Calculated properties

SnGeSi₁₀ in P1, neutral Si vacancy (site 7 of 10), pure-element reservoirs, 24-atom supercell; DFT-PBE; defect formation energy 1.65 eV